First-principles data

[HSE06] In₂Ag₄Au₅ [Pbam, orthorhombic], (010) surface, 9.3 Å thick film (remark: doubtful): density of states within about 0.2 eV of the Fermi level = 0.329 states/eV per atom
[HSE06] ScZrIn [I4mm] (remark: doubtful: it includes the strain energy of another functional's geometry): energy of formation = -0.4 eV per atom